{"compound": "Ti3GeN2", "space_group": "P6_3/mmc", "system": "(10-10) face", "method": "DFT-r2SCAN", "surface energy σ [J/m²]": 1.59}
{"compound": "Hf2ZrN4", "space_group": "Pnma", "method": "r2SCAN+rVV10", "calculated energy band gap [eV]": 1.43}
{"compound": "Lu2O2S", "space_group": "P-3m1", "method": "r2SCAN+D4", "bulk elastic modulus [GPa]": 139}
{"compound": "Sr2CuIn3", "space_group": "Cm", "method": "r2SCAN+rVV10", "formation enthalpy [eV atom⁻¹]": -0.45}
{"compound": "MgBe2S3", "space_group": "Cc", "system": "Te replacing S", "method": "the study of a defect (r2SCAN, against HSE06's band edges, with one trapped carrier's self-interaction removed)", "defect formation energy for a midgap Fermi level, minimized over the allowed atomic chemical potentials [eV]": 0.63}
{"compound": "Cs2TiO3", "space_group": "Cmcm", "method": "DFT-HSE06", "net spin moment [Bohr magnetons per atom]": 0.00}
{"compound": "Nd2InTe", "space_group": "R-3m", "method": "r2SCAN+rVV10", "ρ_calc [g/cm3]": 6.86, "decomposition energy ΔE_d (compound minus competing phases) [meV atom⁻¹]": 85, "DOS at the Fermi level [per eV per atom]": 0.46}
{"compound": "Ta2NbRu3", "space_group": "Pmma", "method": "DFT-r2SCAN", "net spin moment [Bohr magnetons per atom]": 0.00}
{"compound": "BaSn3S4", "space_group": "Pm", "method": "r2SCAN+rVV10", "ρ_calc [g/cm3]": 4.89, "decomposition energy ΔE_d (compound minus competing phases) [meV atom⁻¹]": 43, "cohesive energy (E_coh) [eV atom⁻¹]": 4.11}
{"compound": "Tl2Pb2Te3", "space_group": "C2/c", "method": "r2SCAN+rVV10", "net spin moment [Bohr magnetons per atom]": 0.00}
{"compound": "BaRhSn4", "space_group": "Cmcm", "system": "compare: mixture", "method": "BEEF-vdW", "DFT formation energy E_form (BEEF-vdW) [eV atom⁻¹]": -0.483, "Bayesian error estimate for the energy of formation (BEEF-vdW) [eV atom⁻¹]": 0.093, "uncertainty in the energy above the competing-phase mixture [meV atom⁻¹]": 44, "ensemble fraction with E < E(competing-phase mixture) [%]": 57}
{"compound": "Mg16Sn16SbAs16P15", "space_group": "C2", "method": "HSEsol", "calculated SOC-corrected band gap [eV]": 1.56, "ρ_calc [g/cm3]": 4.07, "decomposition energy ΔE_d (compound minus competing phases) [meV atom⁻¹]": 16}